First-principles data

| Crystal | Theory | Ru-O distance in the transition state (breaking bond) [Å] | Magnitude of the transition state's imaginary frequency (rigid slab) [cm-1] | Net Bader charge on the adsorbate in the transition state [e] | Zero-point correction to the forward barrier [eV] |
|---|---|---|---|---|---|
| dissociation of adsorbed RuO₂ into adsorbed RuO and O on Ru(10-15) | rev-vdW-DF2 | 2.39 | 185 | -1.31 | -0.02 |